r2SCAN run on In5AlAs6 (P1), P substituting for As (site 4 of 6), 1 in 12 finished: substitution energy E_sub = 0.02 eV